DFT results

* ordered Hf0.5Zr0.5N [No. 123]: DFT (PBE) unit-cell parameter a 3.231 Å, c 4.566 Å, crystal density 10.37 g/cm^3, mean nearest-neighbor separation 2.283 Å, smallest interatomic separation 2.283 Å
* TiTaAl4 [No. 38]: DFT (PBEsol) unit-cell parameter a 3.970 Å, unit cell dimension b 3.901 Å, c 12.14 Å
* PtMoSe3Te [P3m1], I substituting for Te, 1 in 4: rev-vdW-DF2 unit-cell parameter a 3.473 Å, c 12.78 Å, average nearest-neighbor distance at the 3-coordinate dopant site 2.762 Å, atomic volume change ΔΩ/Ω_0 -0.410 %
* ordered InP0.5As0.5 [No. 115]: DFT (PBE) unit-cell parameter a 4.294 Å, c 6.076 Å
* rutile-type IrO2: DFT (PBEsol) unit-cell parameter a 4.467 Å, c 3.151 Å, crystal density 11.84 g/cm^3, mean nearest-neighbor separation 1.950 Å, smallest interatomic separation 1.950 Å; vs experiment: a = 4.49, c = 3.14 Å (rutile), density = 11.7 g/cm³ (tetragonal, 298 K)
* TiTaSi4 [No. 38]: DFT (PBEsol) unit-cell parameter a 3.576 Å, unit cell dimension b 3.529 Å, c 13.56 Å
* ordered Sc0.5In0.5N [No. 166], Ti_In defect, substituted fraction x = 1/8: DFT (PBE) unit-cell parameter a 3.253 Å, c 31.70 Å, average nearest-neighbor distance at the 6-coordinate dopant site 2.213 Å, atomic volume change ΔΩ/Ω_0 -1.440 %
* Ge3Si2C [No. 156], Al_Ge defect (site 2 of 3), 8.33% Al doping: DFT (PBEsol) unit-cell parameter a 3.690 Å, c 9.264 Å, average nearest-neighbor distance at the 4-coordinate dopant site 2.370 Å, atomic volume change ΔΩ/Ω_0 -0.081 %